BiI₂Br (space group No. 1) by DFT-r2SCAN (remark: doubtful: it includes the strain energy of another functional's geometry) => formation energy from the elements -0.80 eV per atom
YTaN2O (space group Pnma), (110) surface, 9.2 Å film by DFT-HSE06 => E_surf 1.85 J m⁻²
Mg2ScPd3 (space group P4/mmm), neutral Pd vacancy (next to 4 Mg, 6 Pd and 4 Sc), 24-atom cell, from the pure elements by WC (remark: doubtful: it includes the strain energy of another functional's geometry) => ΔEf 2.17 eV
RhNi3 (space group P63/mmc) by SevenNet-0 (machine-learned potential) => cell volume per atom 11.8 Å^3/atom
In3Al2NP4 (space group Cm), Sn substituting for P (next to 1 Al and 3 In), 1 in 12 by DFT-HSE06 => calculated energy separation between the highest filled and lowest empty states 0.000 eV
MgSnSi₂O₆ (space group No. 146), 2D slab, 1 layer thick by PBEsol+D3(BJ) (remark: doubtful) => ionization potential (IP) 4.60 eV
In₃Al₂AsSb₄ (space group No. 119) by PET-MAD-S 1.6 (machine-learned potential) => lowest zone-center optical phonon frequency (negative if imaginary) 37.25 cm-1
WCo4Rh4 (space group Cm) by DFT-HSE06 => calculated Eg 0.00 eV
Ti₂Al (space group No. 189), (101̄0) surface, 4.3 Å thin film by DFT (LDA) (remark: doubtful: it includes the strain energy of another functional's geometry) => E_surf 1.97 J m⁻²
Nb₃Cr (space group No. 12) by DFT-HSE06 => cell volume per atom 16.3 Å^3/atom
TaW₃S₄Se₄ (space group No. 25), neutral Se vacancy defect (Vac_Se) (next to 3 W), supercell size: 24 atoms, reference: pure elements by DFT (LDA) (remark: doubtful: it includes the strain energy of another functional's geometry) => ΔEf 3.58 eV
Mn₂Ni₃Ge (space group No. 166), neutral Ge vacancy defect (Vac_Ge), 24-atom simulation cell by DFT-PBEsol => near-Fermi-level density of states (DOS, window half-width ≈ 0.4 eV) 0.780 states/eV per atom, spin polarization ratio near the Fermi energy -20.23 %, total spin magnetic moment of the cell 33.64 Bohr magnetons, largest single-site spin moment (m_max) 3.674 Bohr magnetons
ZrCuSi₂ (space group No. 129), (100) surface, 5.5 Å thin film by rev-vdW-DF2 => near-Fermi-level density of states (DOS, window half-width ≈ 0.2 eV) 0.537 states/eV per atom
ZrCuSn (space group No. 186) by DFT-PBEsol => lowest zone-center optical phonon frequency (negative if imaginary) 86.18 cm-1
ordered In₀.₆₂₅Ga₀.₃₇₅Se (space group No. 6), neutral Ga vacancy defect (Vac_Ga) (site 1 of 3), 32-atom simulation cell by HISS => calculated energy separation between the highest filled and lowest empty states 0.000 eV
Zn₃SSe₂ (space group No. 119), (100) surface, 5.9 Å thin film by HISS+SOC => calculated Eg 3.43 eV